Calculated properties

[r2SCAN+rVV10] KOsOBr4 (C2/m): gap slope with pressure = -39.0 meV/GPa, calculated gap slope with log volume = 0.82 eV, calculated least direct gap slope with log volume = 0.89 eV, log moment slope with log volume = 0.43, hydrostatic bulk modulus = 21.0 GPa
[r2SCAN+rVV10] tetragonal thallium indium diselenide (I4/mcm, #140): gap slope with pressure = -84.6 meV/GPa, calculated gap slope with log volume = 2.64 eV, calculated least direct gap slope with log volume = 2.64 eV, hydrostatic bulk modulus = 31.2 GPa [experiment: pressure slope of the gap -148 meV/GPa (TlSe type, single crystal, indirect gap, optical absorption)]